Simulation summary

Q: What does r2SCAN+U give for KNa$_2$CoO$_4$ in I$\bar{4}$2m, #121?
A: The hole mass (in the ab plane) is 9.0 m_e.